{"formula": "amorphous GeS2 network", "case": "reaction Ge-S + H2S → Ge-SH + H-S of one molecule with one Ge-S bond, in the product, at one 2.42 Å Ge–S bond picked for a low product, with the attacked Ge bonded to 2 S, and the leaving S to 2 Ge at 89° to the bond", "xc": "r2SCAN+rVV10", "remark": "a learned potential made the glass; other bonds change too; the search may have missed a lower form", "leaving-group distance d(Ge–S_lg) at the attacked Ge [Å]": 5.40, "interatomic distance from the attacked Ge center to the S of the reacting molecule [Å]": 2.29, "d(S_molecule–H_transferred) [Å]": 4.60, "separation between the departing sulfur and the hydrogen being transferred [Å]": 1.36}